Computed values

- Ca2CdZn3Te6 (space group P3m1): r2SCAN+D4 hole effective mass m_h* harmonically averaged over directions 0.378 m_e
- RbScZnBr6 (space group P312): HSE06+BSE lowest direct exciton binding energy 1.082 eV, energy of the lowest optically active exciton 3.158 eV, real part of the complex refractive index at 589 nm with excitonic effects 2.055
- Na3Li5Te4 (space group P-43m): r2SCAN hole effective mass m_h* harmonically averaged over directions 0.620 m_e, excess enthalpy over a mechanical mixture of Fm-3m Li2Te and Fm-3m Na2Te 39.96 meV/atom
- Ca2Pd2Ag (space group C2/m): LDA DOS within ~0.4 eV of E_F 0.350 states/eV per atom
- SrAgZn (space group Imm2): r2SCAN electrical resistivity at 300 K 25.7 uOhm cm
- ordered NbMo0.5W0.5 (space group Ama2): vdW-DF3-opt2 DOS within ~0.4 eV of E_F 0.978 states/eV per atom, excess enthalpy over a mechanical mixture of Pm-3n Nb3W and Pm-3n Mo3W -19.99 meV/atom
- CdMgZnSSe2 (space group Cc), -0.75% uniaxial strain along [010]: r2SCAN lowest ω_opt(Γ) (< 0 if imaginary) 47.39 cm-1, ε_∞ (isotropic average) 5.301, isotropically averaged refractive index n(λ → ∞) 2.302
- ordered Mg0.2Zn0.8O (space group I-4): SevenNet-l3i5 (machine-learned potential) (remark: without LO-TO splitting) highest Γ-point phonon frequency 523 cm-1
- PbGeSi3 (space group R3m), on the lattice of SnGeSi3: vdW-DF3-opt1 DOS within ~0.2 eV of E_F 0.130 states/eV per atom
- Sr2GeSe4 (space group P21/m): r2SCAN theoretical density 4.646 g cm⁻³, average nearest-neighbor distance ⟨d_NN⟩ 2.573 Å, unit-cell parameter a 7.050 Å, lattice parameter b 7.045 Å, lattice constant c 8.521 Å, cell angle beta (conventional cell) 107.8 deg; vs experiment: Sr2GeSe4 (orthorhombic): density 4.66 g/cm³ (X-ray density from lattice parameters)
- La4RuAu (space group Cmmm): r2SCAN theoretical density 6.686 g cm⁻³, average nearest-neighbor distance ⟨d_NN⟩ 2.846 Å, unit-cell parameter a 9.862 Å, lattice parameter b 9.981 Å, lattice constant c 4.308 Å, mean Au-site bond distance (CN = 6) 3.071 Å
- KAsF6 (space group R-3), -3% uniaxial strain along [0001]: HSE06 computed E_g^dir 8.176 eV
- Ta2PtPd (space group Amm2): EAM (force field) (remark: without LO-TO splitting) highest Γ-point phonon frequency 172 cm-1
- InGa5P6 (space group P-4m2): r2SCAN lowest ω_opt(Γ) (< 0 if imaginary) 61.01 cm-1, directionally averaged lattice thermal conductivity κ_L at 300 K 49.29 W/m-K, lattice thermal conductivity perpendicular to the c axis at 300 K 56.91 W/m-K, κ_L along the c axis at 300 K 34.07 W/m-K, directionally averaged lattice thermal conductivity at 300 K without isotope scattering 52.06 W/m-K
- Sn4S6TeSe (space group P1): HSE06+D3(BJ) computed band gap 0.97 eV
- PtSbTe (space group Pmn21): PBEsol formation energy from the elements -0.39 eV per atom
- LaSn2Sb (space group P4/mmm): r2SCAN unit-cell parameter a 4.708 Å, lattice constant c 5.049 Å, theoretical density 7.390 g cm⁻³, average nearest-neighbor distance ⟨d_NN⟩ 3.329 Å, mean separation ⟨d⟩ between tin and its 12 closest neighbors 3.411 Å
- Heusler InLaAg2: WC DOS within ~0.2 eV of E_F 0.402 states/eV per atom, mean Fermi speed 6.175 10⁵ m/s
- InGa2B2Sb5 (space group R3m): PET-MAD-S 1.6 (machine-learned potential) B_0 58 GPa
- PtPdCu2 (space group Fm-3m): WC DOS within ~0.2 eV of E_F 1.244 states/eV per atom, mean Fermi speed 2.344 10⁵ m/s
- La2LuSnN (space group P4/mmm): PBEsol DOS within ~0.2 eV of E_F 0.790 states/eV per atom, Voigt–Reuss–Hill shear modulus 44.17 GPa, Young's modulus (Voigt–Reuss–Hill average) 112.2 GPa, elastic stiffness coefficient c11 150.3 GPa, elastic stiffness coefficient c12 24.80 GPa, elastic stiffness coefficient c13 55.95 GPa
- Fe2In3 (space group P-3m1): optB88-vdW (remark: doubtful: it includes the strain energy of another functional's geometry) formation energy from the elements 0.17 eV per atom
- Mo2Ru (space group Fd-3m): LDA DOS within ~0.4 eV of E_F 0.750 states/eV per atom
- rock-salt BaTe (space group Fm-3m): PBEsol unit-cell parameter a 6.949 Å, theoretical density 5.244 g cm⁻³, average nearest-neighbor distance ⟨d_NN⟩ 3.474 Å, shortest Ba–X distance (X in the first shell) 3.474 Å, longest Ba–neighbour distance in the first coordination sphere 3.474 Å; vs experiment: a = 6.999 Å (NaCl (B1) type), density 5.13 g/cm³ (298 K)